DFT results

## α-cristobalite SiO2(101) with 4.9 single silanols per nm², C atom (in C9H16HfN2; bonded to 3 H and N; one of 3 alike) of the adsorbed product of the step O-Hf(C5H5)(NMe2)2* + H → O-Hf(C5H5)(NMe2)(NMeCH2)* + H2 (earlier: HfCp(NMe2)3 binds at O-H and loses NMe2 as HNMe2), coverage 0.61 per nm²
PBEsol ΔSCF on r²SCAN+rVV10 geometries results
remark: not checked against measurements; the product may have lower forms
XPS C 1s chemical shift referenced to C bonded to 3 H and one N in gaseous tris(dimethylamido)cyclopentadienylhafnium: 0.31 eV